Calculated properties

Compound, Symmetry, Case, Theory, Average displacement of first-nearest-neighbor atoms away from the defect site [Å], max. displacement of host atoms [Å]
MoN, P63/mmc, "neutral Mo vacancy (site 2 of 2), 32-atom cell", DFT (PBE), 0.008, 0.094
PdSeS, "P2_1/c, #14", "neutral antisite palladium on the selenium sublattice (Pd(Se)), 24 atoms/cell", rev-vdW-DF2, -0.141, 0.506
CoNi2Si6, "P-3m1, #164", "neutral silicon monovacancy (V(Si)) (next to 1 Co and 3 Ni), 36 atoms/cell", DFT (PBEsol), 0.054, 0.085
Cd3SeTe2, "C2, #5", "neutral tellurium monovacancy (V(Te)), 24 atoms/cell", DFT (PBEsol), -0.162, 1.200
ZrTi3O8, "Cmmm, #65", "neutral antisite zirconium on the titanium sublattice (Zr(Ti)) (site 1 of 2), 24 atoms/cell", DFT (r2SCAN), 0.096, 0.127
Cu2GaAlO4, "P-3m1, #164", "neutral antisite gallium on the copper sublattice (Ga(Cu)), 32 atoms/cell", DFT (PBEsol), 0.109, 0.117
CdI2-type FeI2, -, "neutral iron monovacancy (V(Fe)), 24 atoms/cell", rev-vdW-DF2, 0.007, 0.058
Rb3CuO2, "P2_1/c, #14", "neutral oxygen monovacancy (V(O)) (7-fold site), 24 atoms/cell", DFT (r2SCAN), -0.078, 0.180
AgCu5Sn2, Pmm2, "neutral Sn vacancy (site 1 of 2), 32-atom cell", DFT (r2SCAN), -0.126, 0.349
PbSnO2, "P4mm, #99", "neutral antisite tin on the lead sublattice (Sn(Pb)), 32 atoms/cell", rev-vdW-DF2, -0.048, 0.052
InAl2P2As, "P3m1, #156", "neutral aluminum monovacancy (V(Al)) (next to 1 As and 3 P), 24 atoms/cell", DFT (PBEsol), -0.062, 0.306
NbMoSe2S2, "P3m1, #156", "neutral sulfur monovacancy (V(S)) (next to 3 Nb), 24 atoms/cell", PBE+D3(BJ), 0.135, 0.217